| formula | case | method | remark | result |
|---|---|---|---|---|
| clean (110) surface of RuAl | surface Ru atom (bonded to 6 Al and 4 Ru, and to W and Cl of the adsorbate; 0.2 Å above the adsorbate-free surface's top heavy atom; one of 2 alike) beside reacted WCl6 (split into Cl4W (on Al and Ru) and 2 × Cl (on Al and Ru)), 1.00 nm⁻² coverage | r²SCAN ΔSCF on r²SCAN+rVV10 geometries | its lab check passed, but had no case like this; other products may be lower | E_B(Ru 3d5/2) − E_B(substrate Ru 3d5/2) 0.84 eV; Ru 3d5/2 initial-state shift vs. the substrate line 0.82 eV; Ru 3d5/2 core-level shift from the substrate line (final-state part only) 0.02 eV |
| pristine W(110) | Ru atom (in C5H5Ru; bonded to 5 C, and to 4 W of the surface) of the adsorbed product of the step RuCp2 → Ru(C5H5)* + C5H5*, 0.88 nm⁻² coverage | RPBE ΔSCF on r²SCAN+rVV10 geometries | not checked against measurements; the product may have lower forms; less sure for a transition metal in a compound | core-level Ru 3d5/2 binding-energy shift (relative to Ru bonded to 10 C in gaseous RuCp2, after adding the adsorbate-free surface's work function) -1.38 eV |